According to r2SCAN+D4, H2SeO3 (space group P-1, #2) has an average volume per atom of 11 A^3/atom.
According to r2SCAN, NbNiPt (space group Ama2, #40) (spin polarisation off) has an average volume per atom of 15 A^3/atom.
According to r2SCAN+rVV10, AgSbP2S6 (space group P-31c) has an average volume per atom of 23 A^3/atom.
According to r2SCAN, CoPt2S4 (space group Fd-3m, #227) has an average volume per atom of 17 A^3/atom.